Computed values

r2SCAN+rVV10 run on single palladium atom on the ruthenium (0001) surface covered by a full monolayer of hydrogen at fcc hollow sites finished: distance to the nearest H atom (at the easiest hop's saddle) = 1.65 Å, height above the clean surface's outermost atom (at the easiest hop's saddle) = 1.18 Å, Bader charge (at the easiest hop's saddle) = 0.05 e, magnitude of its Hirshfeld spin moment (at the easiest hop's saddle) = 0.00 μB
r2SCAN+rVV10 run on one Y adatom on a diamond(111) surface whose top C atoms each carry one H finished: distance to the nearest H atom (at its lowest site) = 2.87 Å, height above the clean surface's outermost atom (at its lowest site) = 2.79 Å, Bader charge (at its lowest site) = 0.11 e, magnitude of its Hirshfeld spin moment (at its lowest site) = 0.90 μB